First-principles data

According to PBEsol-1/2 on O 2p and S 3p, Cd2OS (space group Pna21) (shells: O 2p S 3p) has a minimum direct gap minus fundamental gap from PBEsol-1/2 applied to the O 2p and S 3p orbitals of 0.00 eV.